C26H30N2NiO4P2S4 in P-1; r2SCAN+rVV10; V/N: 10 Å3/atom
LaPt7Sb2P2 in I4/mmm; r²SCAN; absorption cross section per particle volume (C_abs/V) for a small sphere immersed in water, 400 to 700 nm: 14 μm²/μm³; absorption cross section per particle volume (C_abs/V) for a small sphere immersed in water, 700 to 1350 nm: 4.3 μm²/μm³
Mn2GeCl6 in C2/m; r2SCAN+U+rVV10; n(Mn 3d) per atom summed over filled states: 5.2; band center ε_3d − E_VBM of occupied Mn states: -3.02 eV; n(Ge 4s) per atom summed over filled states: 2.0; band center ε_4s − E_VBM of occupied Ge states: -5.76 eV; n(Ge 4p) per atom summed over filled states: 1.5; n(Cl 3p) per atom summed over filled states: 5.5
Tl3Y3SnS8 in R-3m; r2SCAN+rVV10; electron eff. mass (ab plane): 0.30 m_0; conduction-band effective mass along c: 15 m_0